Computed values

formula & symmetry & system & functional & remark & E_surf [J/m²] \\
\hline
Sn3Cu2AuNi6 & P-3m1 & (10-10) face, 3.6-Å-thick slab & r²SCAN+rVV10 & doubtful: it includes the strain energy of another functional's geometry & 1.79 \\